First-principles data

[DFT (r2SCAN)] perfect crystal of fcc Cu, stretched perpendicular to the (113) plane at 0 K, zero lateral and shear strain, smallest unit cell, which cannot slip, positive values tensile: axial stress at an applied strain of 30% = 23.0 GPa, axial stress at an applied strain of 33% = 22.9 GPa, axial stress at an applied strain of 36% = 22.7 GPa
[DFT (r2SCAN)] wurtzite GaN with Y on 33.3% of the cation sites, stress-free, one quasi-random Ga32Y16N48 cell, uniform polarization reversal through the layered hexagonal structure (remark: not checked against measurements): activation barrier for ferroelectric switching = 256.3 meV per formula unit, energy difference between the reversed and initial states at fixed dopant positions = 0.4 meV per formula unit
[one-shot HSE06 on r²SCAN+rVV10 orbitals and geometries] t-Hf0.5Zr0.5O2 (110) slab in vacuum (P42/nmc, 6 cation layers), indexed on a 3.6 × 3.6 × 5.2 Å cell, Hf and Zr in alternate planes, with 1 × (3 O replaced by 2 N) on each face per 26 Å² cell (remark: not checked against measurements; the film left that phase as it relaxed, and what it became depends on the search; the k-mesh can miss a band edge): ionization potential (IP) at the face with the higher vacuum level = 7.55 eV, ionization energy of the surface with the lower vacuum level = 7.50 eV, χ (face with higher E_vac) = 3.00 eV, electron affinity of the surface with the lower vacuum level = 2.96 eV, calculated energy gap (counting any surface states) = 4.55 eV
[DFT-PBEsol] La-Mo co-doped m-HfO2 (P21/c), 6.25 cat% La and 3.12 cat% Mo, 0 GPa, Hf29La2MoO64 quasirandom supercell, single configuration (remark: not checked against measurements): ΔE vs. Pca2_1 = -38.5 meV per formula unit
[DFT (r2SCAN)] amorphous InGaZnO_x (In/Ga/Zn molar ratio 2/1/2), Ga atom (bonded to 5 O; 3.91 Å from the defect) at an O vacancy (charge 0; the missing O was bonded to 1 In, 1 Ga and 1 Zn; nearest metals Zn at 1.7 Å, In at 1.8 Å, Ga at 2.4 Å, Zn at 2.9 Å and In at 3.2 Å) (remark: not checked against measurements; a learned potential made the glass; with the core hole its sign may differ): initial-state Ga 1s core-level binding energy shift relative to the Ga average in the defect-free film = 0.42 eV, initial-state chemical shift of the Ga 1s XPS binding energy from the same atom's defect-free value = 0.16 eV
[ωB97M-V//ωB97X-D3(BJ)] Cl⁻ formation from gas-phase RuOCl⁻ by neutral loss of RuO (remark: not checked against measurements): dissociation energy (T = 0 K) = 2.59 eV
[ωB97M-V//ωB97X-D3(BJ)] bimolecular gas-phase insertion step SiF2 + AlH(CH3)2 → Al(SiHF2)(CH3)2: ΔH of reaction at 298 K = -101.8 kJ mol⁻¹, Gibbs free energy of reaction at 100 °C and 1 bar = -45.9 kJ mol⁻¹, Gibbs free energy of reaction at 200 °C and 1 bar = -30.1 kJ mol⁻¹, Gibbs free energy of reaction at 300 °C and 1 bar = -14.3 kJ mol⁻¹, Gibbs free energy of reaction at 400 °C and 1 bar = 1.4 kJ mol⁻¹
[transition-state theory on optB88-vdW//r²SCAN+rVV10] clean ruthenium (0001) surface, reaction [C4H10O3P]H* + HfCp(NMe2)3 → [C4H10O3P]Hf(C5H5)(NMe2)2* + HNMe2 (HfCp(NMe2)3 = (cyclopentadienyl)tris(dimethylamido)hafnium) at a full inhibitor layer of butylphosphonic acid (bound by BuPO3H2 → PC4H10O3* + ½ H2; 5.7 per nm²), 1.57 nm² supercell, gas pressure 10 Pa (remark: not checked against measurements; from a constrained structure, not a true saddle; its electronic state is in doubt; the final products' energy is unknown; the reference layer relaxed to a lower form; with estimated vibrations): lg(r_net / s⁻¹) per site, competing pathways excluded, T = 150 °C = -69.2, lg(r_net / s⁻¹) per site, competing pathways excluded, T = 250 °C = -57.3, lg(r_net / s⁻¹) per site, competing pathways excluded, T = 350 °C = -49.2